First-principles data

At the r²SCAN level, niobium chromium silicide (NbCr2Si6) [C222] shows a shear modulus of 155 GPa, a Young's modulus of 364 GPa, a Poisson ratio of 0.17, a density of 5.30 g/cm³, a hydrostatic bulk modulus of 184 GPa and a universal anisotropy index of 0.02.